Calculated properties

- Ir2SrSb2 (C2/m, no. 12): DFT (r2SCAN) mean ε2 over 800–2500 nm (interband only, no Drude term) 16
- Ga2Ir2YLa (P-3m1, no. 164): DFT (r2SCAN) mean ε2 over 800–2500 nm (interband only, no Drude term) 31
- LaOs4B4 (P42/n): DFT (r2SCAN) mean ε2 over 800–2500 nm (interband only, no Drude term) 17
- Ag3Ti4 (I4/mmm, no. 139): DFT (r2SCAN) mean ε2 over 800–2500 nm (interband only, no Drude term) 33
- Ga3Zr10Sb3 (P-62m, no. 189): DFT (r2SCAN) mean ε2 over 800–2500 nm (interband only, no Drude term) 30
- InNi2Sc (P63/mmc, no. 194): DFT (r2SCAN) mean ε2 over 800–2500 nm (interband only, no Drude term) 18
- Ga5Zn2Ti5 (C2/m, no. 12): DFT (r2SCAN) mean ε2 over 800–2500 nm (interband only, no Drude term) 35
- Ba3Pd7Sn2 (R-3m): DFT (r2SCAN) mean ε2 over 800–2500 nm (interband only, no Drude term) 28
- Mg5MoRh6 (Immm): DFT (r2SCAN) mean ε2 over 800–2500 nm (interband only, no Drude term) 37
- Au4AgCu (C2/m, no. 12): DFT (r2SCAN) mean ε2 over 800–2500 nm (interband only, no Drude term) 16
- Mn5V4Si (P4/mmm, no. 123): DFT (r2SCAN) mean ε2 over 800–2500 nm (interband only, no Drude term) 29
- Pt3RhSr2 (R-3m, no. 166): DFT (r2SCAN) mean ε2 over 800–2500 nm (interband only, no Drude term) 41